{"compound": "monoclinic HfO2", "space_group": "P21/c", "system": "Mg on Hf's site next to Sn on Hf's site, charge -1, spin 1/2, about C1 symmetry", "method": "HSE06", "remark": "this charge is never the stable one", "sum of Hf atomic spin populations [electrons]": -0.02, "sum of Mg atomic spin populations [electrons]": 0.00, "sum of O atomic spin populations [electrons]": 1.02, "sum of Sn atomic spin populations [electrons]": -0.01}
{"compound": "zircon-type hafnium silicate", "system": "Si-Si pair (Si_Hf–Si_Hf), +1 charge state, S = 1/2, symmetry close to C1", "method": "r2SCAN on HSE06 geometries", "sum of Hf atomic spin populations [electrons]": -0.01, "sum of O atomic spin populations [electrons]": 1.02, "sum of Si atomic spin populations [electrons]": -0.01}
{"compound": "ordered Hf0.5Zr0.5O2", "space_group": "No. 7", "system": "W on the Hf site, polar orthorhombic phase, Hf and Zr on alternating (001) planes, -2 charge state, spin S = 1, ≈C1 symmetry", "method": "r2SCAN on HSE06 geometries", "remark": "this charge is never the stable one", "sum of Hf atomic spin populations [electrons]": 0.05, "sum of O atomic spin populations [electrons]": 0.42, "sum of W atomic spin populations [electrons]": 1.53, "sum of Zr atomic spin populations [electrons]": -0.01}